Simulation summary

C₁₄H₂₄LiP (space group P-1, no. 2) by HSE06 → theoretical band gap 5.32 eV